Computed values

Crystal  Symmetry  Method  Bulk modulus [GPa]  lab value
Ag2Zn7  Cmcm  DFT-r2SCAN  101  -
Y6SbS4  Cmcm  r2SCAN+rVV10  88  -
MgS  F-43m  r2SCAN+rVV10  61  MgS (Fm-3m): bulk modulus 78.9 GPa
FeB-type TiSi  Pnma  DFT-r2SCAN  155  -
Tb3P2S  Immm  r2SCAN+rVV10  98  -
GaZr7Mo8O32  C2  r2SCAN+U  245  -
Zr23S32  P1  DFT-r2SCAN  85  -
Hf5TiN5  C2/m  DFT-r2SCAN  247  -
ZrPtAl  P-62m  DFT-r2SCAN  166  -
Bi7Zn16GaV8O48  P1  DFT-r2SCAN  78  -
BaMg2(AsO4)2  R-3  DFT-r2SCAN  65  -
CaNb2O4  Pmma  DFT-r2SCAN  166  -
CrVO3  R3c  r2SCAN+U  229  -
Cs4BaCl6  R-3c  r2SCAN+rVV10  15  -
ZrAuIn  P-62m  r2SCAN+rVV10  130  -
CrFe3B2  Fmm2  DFT-r2SCAN  235  -
Mg4Mo2O9  C2/c  r2SCAN+rVV10  162  -
Sc3Hf5N8  R-3m  DFT-PBEsol  256  -
In5As3S3  Cm  r2SCAN+rVV10  39  -
Zr2AsTe2  R-3m  DFT (LDA)  54  -
weberite-type Y3TaO7  C2221  r2SCAN+rVV10  150  -
Cu2InBS4  I-42m  DFT-r2SCAN  95  -
ZrCu4Ag  F-43m  DFT-PBEsol  158  -
SmZn2Al2  I4/mmm  DFT-r2SCAN  88  -
WIn3Al8Sb12  P1  r2SCAN+rVV10  54  -
YMn7O12  Im-3  DFT-r2SCAN  213  -
Hf4GaSi  P4/mcc  DFT-r2SCAN  137  -
CsOsRe2Se4Cl3  Cc  r2SCAN+rVV10  18  -
MnFe4SiB2  C2/m  DFT-r2SCAN  196  -
Hf2CuP  P21/m  DFT-r2SCAN  166  -
Hf6NiSb2  P-62m  DFT-r2SCAN  133  -
InAsSe  P3m1  DFT-r2SCAN  21  -